First-principles data

* rutile WO2 [P42/mnm]: PBE electronic DOS in a window of about ±0.2 eV centered on the Fermi energy 0.266 states/eV per atom
* Zr2InN [P63/mmc]: TPSS electronic DOS in a window of about ±0.2 eV centered on the Fermi energy 0.404 states/eV per atom
* YZrS2 [R-3m], pressurized to 3 GPa: WC electronic DOS in a window of about ±0.2 eV centered on the Fermi energy 0.467 states/eV per atom, average Fermi velocity 7.397 10⁵ m/s
* LaAl2Pb2 [P-3m1]: PBE+D3(BJ) (remark: doubtful) electronic DOS in a window of about ±0.2 eV centered on the Fermi energy 0.449 states/eV per atom
* TiNbO4 [I-4m2], +1.6% axial strain along [110] at fixed cross-section: WC electronic DOS in a window of about ±0.2 eV centered on the Fermi energy 0.633 states/eV per atom, spin polarization ratio near the Fermi energy 48.55 %, maximum local spin moment 0.358 μ_B, total energy per atom referenced to zero strain 2.786 meV per atom, σ_uniaxial (tensile > 0) 4.524 GPa
* Cu2ScN2I [I-4m2]: PBE electronic DOS in a window of about ±0.2 eV centered on the Fermi energy 0.326 states/eV per atom
* MnP-type platinum monogermanide, biaxial ε_∥ = +1.6%, (001) plane: r2SCAN electronic DOS in a window of about ±0.2 eV centered on the Fermi energy 0.228 states/eV per atom, total energy per atom referenced to zero strain 5.609 meV per atom, average in-plane stress (tensile positive) 3.592 GPa
* WSbI [P-6m2], pressurized to 4.5 GPa: LDA electronic DOS in a window of about ±0.2 eV centered on the Fermi energy 0.864 states/eV per atom
* Sn6PbSi3 [Cm], -4.5% axial strain along [100] at fixed cross-section: PBEsol+D3(BJ) electronic DOS in a window of about ±0.2 eV centered on the Fermi energy 0.049 states/eV per atom
* Hf2Au [I4/mmm]: PBE electronic DOS in a window of about ±0.2 eV centered on the Fermi energy 0.366 states/eV per atom, average Fermi velocity 4.837 10⁵ m/s
* Hg3Bi [Fm-3m]: LDA (remark: doubtful) electronic DOS in a window of about ±0.2 eV centered on the Fermi energy 0.450 states/eV per atom
* FeOsBi2I2 [P2/m], biaxial ε_∥ = +3%, (100) plane: PBEsol (remark: doubtful) electronic DOS in a window of about ±0.2 eV centered on the Fermi energy 0.729 states/eV per atom, spin polarization ratio near the Fermi energy -2.51 %, maximum local spin moment 1.233 μ_B, total energy per atom referenced to zero strain 14.70 meV per atom